Compound & Symmetry & Theory & Remark & Energy of formation [eV per atom] \\
\hline
In3AsS2Se4 & Cm, monoclinic & MACE-MPA-0+D3(BJ) (machine-learned potential) & - & -0.48 \\
CdGeTeO6 & P312 & SevenNet-l3i5 (machine-learned potential) & - & -1.28 \\
ordered Sr0.5Ca0.5F2 & R-3m, rhombohedral & LDA & doubtful: it includes the strain energy of another functional's geometry & -4.16 \\
Bi4Mg2SrBa2 & C2/m, monoclinic & r²SCAN & - & -0.92 \\
SrCa4O5 & C2/m & PBEsol+D3(BJ) & doubtful: it includes the strain energy of another functional's geometry & -3.15 \\
AgCuAl2S4 & I-42m & PET-OMat-S+D3(BJ) (machine-learned potential) & - & -0.82 \\
Al2PdV & P4/mmm, tetragonal & r²SCAN & - & -0.51 \\
Ga2ZnY & P4/mmm, tetragonal & PBEsol & - & -0.50 \\
Hf3Se5Te & P3m1, trigonal & LDA & doubtful: it includes the strain energy of another functional's geometry & -1.23 \\
NaIn3P2Se2 & P-4m2 & r²SCAN & - & -0.68 \\
PbSi5C6 & C222, orthorhombic & r²SCAN+rVV10 & doubtful: it includes the strain energy of another functional's geometry & 0.03 \\
SrZn2GaSi & I4mm & RPA@r²SCAN & doubtful: it includes the strain energy of another functional's geometry & -0.35 \\